First-principles data

crystal	symmetry	system	method	result
cesium rubidium tin oxide (CsRbSn$_{2}$O$_{3}$)	R$\bar{3}$m	-	HSE06 hybrid DFT	ΔE$_{f}$ -1.4 eV atom⁻¹
Ba2DyTaO6	I4/m	temperature: 800	PET-OMat	average linear CTE (300–800 K, MD with a universal MLIP) 9.4 ×10⁻⁶ K⁻¹; axial CTE anisotropy α$_{max}$ − α$_{min}$ (300–800 K, universal MLIP MD) 0.5 ×10⁻⁶ K⁻¹
AlCuTeSe	Pmm2	-	HSE06 hybrid DFT	theoretical minimum direct energy gap 1.33 eV; D$_{calc}$ 5.00 g/cm3; energy above the lowest-energy combination of other phases 38 meV atom⁻¹
intermetallic Li$_{12}$CaHg	Fm$\bar{3}$c	-	r2SCAN meta-GGA	solar absorptance of a flat surface 10 %; negative of the ratio of the real to the imaginary part of the permittivity at 555 nm 7.32; reflectivity R(λ = 555 nm) 92 %; T$_{vis}$ (daylight, 10 nm thick film) 69 %; reflectivity difference ΔR between polarisations at λ = 555 nm 0 points; ratio of the second-largest to the largest principal plasma energy 1
Mg2Sb	F-43m	-	r2SCAN meta-GGA	average volume per atom 26 Å³ per atom
TmNi4In	F-43m	-	r2SCAN meta-GGA	D$_{calc}$ 10.33 g/cm3; energy above the lowest-energy combination of other phases -44 meV atom⁻¹; DOS(E$_{F}$) 0.74 per eV per atom
Al$_{3}$In$_{3}$Si$_{5}$O$_{16}$	P2$_{1}$	-	r2SCAN meta-GGA	D$_{calc}$ 3.23 g/cm3; cohesive energy E$_{c}$ 5.94 eV atom⁻¹
In2NbS2	R3m	-	r²SCAN+rVV10, from the optical spectrum	free-carrier plasma energy 4.96 eV
LiRbSiF$_{6}$	F$\bar{4}$3m	-	r²SCAN, of the electrons alone, at long wavelengths	refractive index 1.380; linear birefringence 0.000
lead chlorobromide	Pmn2$_{1}$	temperature: 300	PET-OMAD, anharmonic (SCPH), static frequency at 300 K (on a structure that the potential relaxed and DFT didn't)	lowest static optical phonon frequency at Γ (SCPH, ML potential, 300 K) 32 1/cm
intermetallic Rh$_{2}$InSn$_{2}$	P$\bar{3}$m1	-	r2SCAN meta-GGA	D$_{calc}$ 9.57 g/cm3; cohesive energy E$_{c}$ 4.42 eV atom⁻¹; DOS(E$_{F}$) 0.24 per eV per atom
titanium vanadium aluminum carbide (Ti$_{2}$VAlC$_{2}$)	P6$_{3}$/mmc	-	r2SCAN meta-GGA	ΔE$_{f}$ -0.8 eV atom⁻¹